At the rSCAN level, molybdenite (MoS2) in P6_3/mmc shows a calculated widest band gap in the vicinity of the Fermi level of 0.867 eV and a calculated energy gap between occupied and unoccupied states of 0.867 eV.

At the r2SCAN meta-GGA level, ZrSiC2 in P3m1 shows a lattice constant a of 3.318 Å and a lattice constant c of 11.20 Å.

According to DFT (PBEsol), the (11-20) facet of In2NSb in R3m (3.9 Å thin film) has a surface energy per unit area of 0.2 J/m^2.

According to DFT (PBE), Zn substituting for Al in CuAlSi2N4 in I-4 (1 in 4) has a lattice constant a of 4.413 Å, a lattice constant c of 8.329 Å, a ⟨d⟩ from the doped site to its 4 NNs of 2.033 Å and a ΔV/V (per-atom volumes) of 1.162 %.

According to DFT (PBEsol), a Ru-for-Mn substitution (RuMn) (site 1 of 2) in MgMn4O6 in P-1 (1 of 12 replaced) has a ΔE_sub of 2.6 eV.

At the PET-OMat-S (machine-learned potential) level, CuPd3 in Pm-3m shows a compression modulus of 164 GPa.

According to DFT (PBEsol), the (100) surface of GaAlP2 in P-4m2 (5.8 Å film) has an ionisation energy of 5.5 eV.

At the PBE+D3(BJ) level, Mo3VS7Se in Cm shows an electronic DOS in a window of about ±0.4 eV centered on the Fermi energy of 0.257 states/eV per atom.